Simulation summary

half-Heusler LiCdP was studied in DFT (r2SCAN), where its volume per atom equals 18.8 Å³/atom.

Within hybrid DFT (HSE06), PbIn₂O₅ (Pnma) is found to have a volume per atom of 13.4 Å³/atom.

Within DFT (r2SCAN), Ni₅Zn₂Sb (I4/mmm) is found to have a volume per atom of 12.1 Å³/atom.

NaHf₃N₄ (Cmmm) was studied in DFT (r2SCAN), where its volume per atom equals 11.7 Å³/atom.

Within r²SCAN+rVV10, BaYCuS₃ (Cmcm) is found to have a volume per atom of 22.8 Å³/atom.

LiCu₆Zn₃ (P2₁/m) was studied in DFT (r2SCAN), where its volume per atom equals 12.2 Å³/atom.

NaCuTe₂ (P2₁/c) was studied in DFT (r2SCAN), where its volume per atom equals 29.8 Å³/atom.

CaMg₂N₂ (P3̄m1) was studied in r²SCAN+rVV10, where its volume per atom equals 13.0 Å³/atom.